DFT results

r²SCAN+rVV10 predicts that the (121) face of FO₃PSn (P2₁/c) (terminated by 2 O over O, from the bulk band edges) has a valence band maximum below the vacuum level of 6.65 eV.
HSE06 hybrid DFT predicts that the (10-10) face of BaO₂Se₂SrZn₂ (P3m1) (terminated by half a layer of Zn₂O₂ over SrSe, from the bulk band edges) has a valence band maximum below the vacuum level of 5.32 eV.
In experiments on O2Si (amorphous), the ionisation energy is 9.4 eV. r2SCAN meta-GGA gives the (101) face of alpha-cristobalite O₂Si (terminated by O over SiO, from the bulk band edges) a valence band maximum below the vacuum level of 7.74 eV.
HSE06 hybrid DFT predicts that the (100) face of SrPt₂S₄ (strontium platinum sulfide) (P2₁/m) (terminated by S over S and 2 Pt, from the bulk band edges) has a valence band maximum below the vacuum level of 6.35 eV.
r²SCAN+U gives the (001) face of MnO₁₁P₃Sr₂ (P2₁/c) (terminated by half a layer of O over half a layer of O and P, from the bulk band edges) a valence band maximum below the vacuum level of 7.79 eV.
HSE06 hybrid DFT gives the (101) face of calcium-ferrite-type CaGa₂O₄ (Pnma) (terminated by O (out of GaO) over O, Ga (out of GaO) and Ca, from the bulk band edges) a valence band maximum below the vacuum level of 8.37 eV.
r²SCAN+U gives the (111) face of BaCr₂La₂O₉Ti (Cmmm) (terminated by O (out of BaTiO) over half a layer of O, LaCr (out of LaCrO) and 2 O, from the bulk band edges) a valence band maximum below the vacuum level of 5.21 eV.
HSE06 hybrid DFT gives the (100) surface of BaCa(CO3)2 (P21/m) (ending in O over 2 O, from the bulk band edges) a valence band maximum below the vacuum level of 7.03 eV.
r2SCAN meta-GGA predicts that the (110) surface of GdGaO3 (Pnma) (ending in O over half a plane of O and Gd, from the bulk band edges) has a valence band maximum below the vacuum level of 7.07 eV.
HSE06 hybrid DFT predicts that the (110) face of MgCd₃S₄ (magnesium cadmium sulfide) (P-43m) (terminated by MgCdS₂ over Cd₂S₂, from the bulk band edges) has a valence band maximum below the vacuum level of 6.78 eV.
HSE06 hybrid DFT predicts that the (110) face of AgAuS₄ (silver gold sulfide) (P2/c) (terminated by S over S, from the bulk band edges) has a valence band maximum below the vacuum level of 5.89 eV.
r2SCAN meta-GGA predicts that the (111) face of Ba₂Nb₆O₂₁Te₂ (C2/m) (terminated by O over O, Te, O, Ba and O, from the bulk band edges) has a valence band maximum below the vacuum level of 7.30 eV.
r²SCAN+rVV10 gives the (20-1) face of Ag₂ZrTe₃ (silver zirconium telluride) (C2/m) (terminated by Te over Te and Zr, from the bulk band edges) a valence band maximum below the vacuum level of 5.09 eV.
HSE06 hybrid DFT predicts that the (11-23) face of C₄CaO₁₂Zn₃ (R32) (terminated by O over 2 O and C, from the bulk band edges) has a valence band maximum below the vacuum level of 7.68 eV.
r2SCAN meta-GGA predicts that the (112) surface of Hf3SiO8 (I-42m) (ending in 3 O over O and Hf3Si, from the bulk band edges) has a valence band maximum below the vacuum level of 8.58 eV.
HSE06 hybrid DFT gives the (0001) face of Cu₃S₃TeV (R3m) (terminated by 3 Cu over 3 S, from the bulk band edges) a valence band maximum below the vacuum level of 6.22 eV.
r2SCAN meta-GGA predicts that the (11-1) face of AsGe₂P₃Zn₂ (C2) (terminated by ZnGeAsP over ZnGeP₂, from the bulk band edges) has a valence band maximum below the vacuum level of 5.36 eV.
r2SCAN meta-GGA predicts that the (001) face of F₂O₂Sr₂ (C2/m) (terminated by F over Sr, from the bulk band edges) has a valence band maximum below the vacuum level of 4.85 eV.
r2SCAN meta-GGA gives the (10-10) face of Ba₃Ga₂ZrO₈ (barium gallium zirconium oxide) (P-3m1) (terminated by BaGaO₂ over 2 O, from the bulk band edges) a valence band maximum below the vacuum level of 4.82 eV.
HSE06 hybrid DFT predicts that the (010) face of NaCuZr₂F₁₁ (sodium copper zirconium fluoride) (P-1) (terminated by F over F, from the bulk band edges) has a valence band maximum below the vacuum level of 10.50 eV.
r²SCAN+rVV10 predicts that the (100) face of Y₂SnTe₄ (yttrium tin telluride) (C2/m) (terminated by half a layer of Sn over Te, from the bulk band edges) has a valence band maximum below the vacuum level of 4.60 eV.
HSE06 hybrid DFT predicts that the (110) face of Cd₃ZnTe₄ (cadmium zinc telluride) (I-42m) (terminated by CdZnTe₂ over Te, from the bulk band edges) has a valence band maximum below the vacuum level of 5.74 eV.
r²SCAN+rVV10 gives the (100) face of Ba₂BiAlS₅ (barium bismuth aluminum sulfide) (Pnma) (terminated by S over Bi, from the bulk band edges) a valence band maximum below the vacuum level of 6.22 eV.
r2SCAN meta-GGA predicts that the (010) face of Sr₂Al₆O₁₁ (strontium aluminum oxide) (Pnnm) (terminated by SrO₂ over Sr, from the bulk band edges) has a valence band maximum below the vacuum level of 4.76 eV.